Formula  Case  Functional  Remark  Result
single Sb adatom on a free-standing pristine 1H-WS2 monolayer  transition-state structure for through-plane migration across the sheet  r2SCAN+rVV10  -  deformation energy of the sheet 9.15 eV
single Li atom on free-standing monolayer 1H-WSe2 with one Se of the top layer substituted by O  transition-state structure for through-plane migration across the sheet  r2SCAN+rVV10  -  deformation energy of the sheet 2.75 eV
lone iridium atom on a free-standing one-layer h-BN membrane with a 21.8° pentagon/heptagon tilt grain boundary of the B-B bonded type  transition-state structure for through-plane migration across the sheet  r2SCAN+rVV10  -  deformation energy of the sheet 8.00 eV
one tin atom on an unsupported InSe monolayer with one selenium vacancy on the upper side  transition-state structure for through-plane migration across the sheet  r2SCAN+rVV10  -  deformation energy of the sheet 3.69 eV
Pt adatom on a free-standing 1T-SnS2 monolayer with a nearest-neighbour S divacancy across the layer, one vacancy in the top and one in the bottom face  transition-state structure for through-plane migration across the sheet  r2SCAN+rVV10  -  deformation energy of the sheet 2.87 eV
one chromium atom on an unsupported GaS monolayer with one sulfur vacancy on the upper side  transition-state structure for through-plane migration across the sheet  r2SCAN+rVV10  -  deformation energy of the sheet 5.01 eV
single Sn atom on free-standing monolayer 1H-MoTe2 with one Te of the top layer substituted by O  transition-state structure for through-plane migration across the sheet  r2SCAN+rVV10  -  deformation energy of the sheet 6.64 eV
one Ni atom on free-standing pristine monolayer 1H-NbS2  at the transition state for passing through  rev-vdW-DF2  -  deformation energy of the sheet 3.49 eV
single Sr adatom on a free-standing h-BN monolayer containing a single B vacancy  transition-state structure for through-plane migration across the sheet  r2SCAN+rVV10  -  deformation energy of the sheet 2.75 eV
single Al atom on free-standing monolayer 1H-MoSe2 with one Se of the top layer substituted by O  transition-state structure for through-plane migration across the sheet  r2SCAN+rVV10  -  deformation energy of the sheet 5.16 eV
one V atom on defect-free freestanding single-layer 1T-ZrS2  transition-state structure for through-plane migration across the sheet  r2SCAN+rVV10  -  deformation energy of the sheet 3.70 eV
one Kr atom on free-standing graphene with a six-atom hole (one ring) whose 6 rim atoms are replaced by N  at the transition state for passing through  r2SCAN+rVV10  -  sheet deformation energy 0.06 eV; total magnetic moment 0.00 Bohr magnetons
one Cr atom on free-standing pristine monolayer 1H-TaS2  at the transition state for passing through  rev-vdW-DF2  -  deformation energy of the sheet 4.30 eV
one K atom on free-standing monolayer 1T-TiS2 with one S vacancy in the upper face  at the transition state for passing through  r2SCAN+rVV10  -  deformation energy of the sheet 4.27 eV
In adatom on a free-standing 1H-MoS2 monolayer containing a single top-layer S vacancy  transition-state structure for through-plane migration across the sheet  r2SCAN+rVV10  -  deformation energy of the sheet 7.03 eV
one Au atom on free-standing monolayer h-BN with a 21.8° tilt boundary of pentagons and heptagons, with B-B bonds  at the transition state for passing through  r2SCAN+rVV10  -  deformation energy of the sheet 9.74 eV
K adatom on a free-standing 1H-WSe2 monolayer containing a single top-layer Se vacancy  transition-state structure for through-plane migration across the sheet  r2SCAN+rVV10  -  deformation energy of the sheet 6.33 eV
one Nb atom on free-standing monolayer 1T-PtSe2 with one Se vacancy in the upper face  at the transition state for passing through  r2SCAN+rVV10  -  deformation energy of the sheet 1.08 eV
one K atom on free-standing monolayer h-BN with a Stone-Wales defect  at the transition state for passing through  r2SCAN+rVV10  the atom heals the defect  deformation energy of the sheet 5.75 eV
one Cr atom on substrate-free monolayer 1H-MoSe2 with a Mo-centred vacancy including three of its first-shell Se atoms (cut from the top face)  transition-state structure for through-plane migration across the sheet  r2SCAN+rVV10  -  deformation energy of the sheet 1.32 eV
V adatom on a free-standing 1H-WSe2 monolayer containing a single top-layer Se vacancy  transition-state structure for through-plane migration across the sheet  r2SCAN+rVV10  -  deformation energy of the sheet 4.92 eV
one Ir atom on free-standing monolayer 1T-PtSe2 with two Se vacancies, one in each face and as close as they can be  at the transition state for passing through  r2SCAN+rVV10  -  deformation energy of the sheet 1.00 eV
one Re atom on free-standing monolayer 1H-WSe2 with two Se vacancies, one in each face and as close as they can be  at the transition state for passing through  r2SCAN+rVV10  -  deformation energy of the sheet 4.48 eV
isolated Cu atom on suspended defect-free single-layer h-BN, strained 4% biaxially in tension  transition-state structure for through-plane migration across the sheet  r2SCAN+rVV10  -  deformation energy of the sheet 7.81 eV